Computed values

## free pair of neutral neon and xenon atoms, lowest-lying state found, unrestricted orbitals
scalar-relativistic r²SCAN results
twice the total spin projection (2S_z) at 1.8 Å: 0.00
twice the total spin projection (2S_z) at 2 Å: 0.00
twice the total spin projection (2S_z) at 2.2 Å: 0.00
twice the total spin projection (2S_z) at 2.4 Å: 0.00
twice the total spin projection (2S_z) at 2.6 Å: 0.00
twice the total spin projection (2S_z) at 2.8 Å: 0.00

## free pair of neutral helium and thallium atoms, lowest-lying state found, unrestricted orbitals
scalar-relativistic r²SCAN results
twice the total spin projection (2S_z) at 1.4 Å: 1
twice the total spin projection (2S_z) at 1.5 Å: 1
twice the total spin projection (2S_z) at 1.6 Å: 1
twice the total spin projection (2S_z) at 1.8 Å: 1
twice the total spin projection (2S_z) at 2 Å: 1
twice the total spin projection (2S_z) at 2.2 Å: 1

## free pair of neutral nickel and indium atoms, lowest-lying state found, unrestricted orbitals
scalar-relativistic r²SCAN results
twice the total spin projection (2S_z) at 0.7 Å: 1
twice the total spin projection (2S_z) at 0.8 Å: 3
twice the total spin projection (2S_z) at 0.9 Å: 3
twice the total spin projection (2S_z) at 1 Å: 3
twice the total spin projection (2S_z) at 1.1 Å: 3
twice the total spin projection (2S_z) at 1.2 Å: 1

## an isolated pair of neutral Al and Ni atoms, lowest electronic state found, spin-unrestricted
scalar-relativistic r²SCAN results
remark: spin-contaminated, so the true ground state's may differ
twice the total spin projection (2S_z) at 0.9 Å: 1

## an isolated pair of neutral Zn and Pd atoms, lowest electronic state found, spin-unrestricted
scalar-relativistic ωB97M-V results
remark: unlike r2SCAN's
twice the total spin projection (2S_z) at 0.3 Å: 2

## free pair of neutral cadmium and tellurium atoms, lowest-lying state found, unrestricted orbitals
scalar-relativistic r²SCAN results
twice the total spin projection (2S_z) at 0.8 Å: 2
twice the total spin projection (2S_z) at 1 Å: 0.00
twice the total spin projection (2S_z) at 1.1 Å: 0.00
twice the total spin projection (2S_z) at 1.2 Å: 0.00
twice the total spin projection (2S_z) at 1.3 Å: 0.00
twice the total spin projection (2S_z) at 1.4 Å: 0.00

## free pair of neutral rhodium and tantalum atoms, lowest-lying state found, unrestricted orbitals
scalar-relativistic r²SCAN results
twice the total spin projection (2S_z) at 0.35 Å: 2
twice the total spin projection (2S_z) at 0.45 Å: 4
twice the total spin projection (2S_z) at 0.5 Å: 4
twice the total spin projection (2S_z) at 0.6 Å: 4
twice the total spin projection (2S_z) at 0.7 Å: 4
twice the total spin projection (2S_z) at 0.9 Å: 2

## an isolated pair of neutral Rh and Lu atoms, lowest electronic state found, spin-unrestricted
scalar-relativistic r²SCAN results
twice the total spin projection (2S_z) at 0.8 Å: 2
twice the total spin projection (2S_z) at 1 Å: 0.00
twice the total spin projection (2S_z) at 1.6 Å: 0.00
twice the total spin projection (2S_z) at 1.8 Å: 0.00
twice the total spin projection (2S_z) at 2 Å: 0.00

## an isolated pair of neutral Cl and Ag atoms, lowest electronic state found, spin-unrestricted
scalar-relativistic r²SCAN results
twice the total spin projection (2S_z) at 0.6 Å: 0.00
twice the total spin projection (2S_z) at 0.7 Å: 0.00
twice the total spin projection (2S_z) at 0.8 Å: 0.00
twice the total spin projection (2S_z) at 0.9 Å: 0.00
twice the total spin projection (2S_z) at 1 Å: 0.00
twice the total spin projection (2S_z) at 1.1 Å: 0.00

## free pair of neutral calcium and mercury atoms, lowest-lying state found, unrestricted orbitals
scalar-relativistic r²SCAN results
twice the total spin projection (2S_z) at 1.3 Å: 2
twice the total spin projection (2S_z) at 1.4 Å: 2
twice the total spin projection (2S_z) at 1.5 Å: 2
twice the total spin projection (2S_z) at 1.6 Å: 2
twice the total spin projection (2S_z) at 1.8 Å: 2
twice the total spin projection (2S_z) at 2 Å: 2

## free pair of neutral chlorine and lutetium atoms, lowest-lying state found, unrestricted orbitals
scalar-relativistic r²SCAN results
twice the total spin projection (2S_z) at 0.7 Å: 0.00
twice the total spin projection (2S_z) at 0.8 Å: 0.00
twice the total spin projection (2S_z) at 0.9 Å: 2
twice the total spin projection (2S_z) at 1.2 Å: 2
twice the total spin projection (2S_z) at 1.3 Å: 0.00
twice the total spin projection (2S_z) at 1.4 Å: 0.00

## free pair of neutral silicon and rhenium atoms, lowest-lying state found, unrestricted orbitals
scalar-relativistic LDA results
remark: unlike r2SCAN's
twice the total spin projection (2S_z) at 1.3 Å: 1